Calculated properties

compound	case	method	remark	quadrupole coupling C_Q of ¹⁷O [MHz]	field-gradient asymmetry η
a-InGaZnO4 cooled at a rate of 3 × 10¹² K/s	O atom (bonded to 1 Ga and 3 Zn; 3.77 Å from the defect) at interstitial H (charge -1; as a hydroxyl; nearest metals Zn at 2.3 Å, Zn at 2.5 Å, In at 2.6 Å, In at 2.6 Å and Ga at 3.0 Å)	r²SCAN	such values missed their lab check; a learned potential made the glass; it may ionize in a larger cell; metals trap two of the electrons, and in HSE06 such forms are almost never as stable as charge +1	2.98	0.63